Computed values

Within r2SCAN+rVV10 with HSE06 band edges, P-4m2 InGaAs2(100) [zincblende (110)] on Pnma Sb2Se3(100) is found to have a VBO (InGaAs₂ − Sb₂Se₃) of 1.23 eV and a CBO (InGaAs₂ − Sb₂Se₃) of 0.451 eV.
Within r²SCAN, a Zn₃Al₂S₆(112̄3) slab (No. 146) is found to have a surface formation energy of 0.63 J/m2.